At the r²SCAN with HSE06 band edges level, TiSi on Si(001), with segregated N (remark: this method failed its lab check) shows an Ec − EF at the interface of 0.44 eV and an EF − Ev at the interface of 0.68 eV.
According to r²SCAN with HSE06 band edges, the TiGe2/SiGe(001) contact has an Ec − EF at the interface of 0.75 eV and an EF − Ev at the interface of 0.29 eV.
According to r²SCAN with hybrid band edges, 4H-SiC with an a-Si0.9Dy0.1O1.19N0.51 overlayer (remark: a learned potential made the glass; this method failed a lab check: barrier for electrons; 4f levels left out) has a conduction-edge offset (Si0.9Dy0.1O1.19N0.51 relative to 4H-SiC) of 2.105 eV.
According to r²SCAN+rVV10 with HSE06 band edges, Pnma IrGe(001) on Cmc21 Ge2ON2(110) (remark: this method failed a lab check: a barrier's change between two metals on one substrate) has an Ec − EF at the interface of 1.82 eV and an EF − Ev at the interface of 2.64 eV.
At the r²SCAN+rVV10 with HSE06 band edges level, YMg(110) on top of tetragonal PbTiO3(100) (remark: this method failed a lab check: a barrier's change between two metals on one substrate) shows an Ec − EF at the interface of 0.16 eV and an EF − Ev at the interface of 2.69 eV.
According to r²SCAN with hybrid band edges, 1L MoSe2 with an a-Dy0.6Al0.4O0.91N0.39 overlayer (remark: a learned potential made the glass; this method failed its lab check; 4f levels left out) has a conduction-edge offset (Dy0.6Al0.4O0.91N0.39 relative to MoSe2) of 2.353 eV and a valence-edge offset (hole barrier) of -0.049 eV.
At the r²SCAN+rVV10 with HSE06 band edges level, the 1L ZrSe2/Co(0001) interface (remark: this method failed a lab check: a barrier's change between two contacts, against spectra) shows an Ec − EF at the interface of 0.276 eV and an EF − Ev at the interface of 0.766 eV.
At the r²SCAN+rVV10 with HSE06 band edges level, Au(001) on rutile-type SnO2(100) shows an Ec − EF at the interface of -0.38 eV. Experimentally, Au on SnO2 has a Schottky barrier for electrons of 0.98 eV (298 K, photoresponse).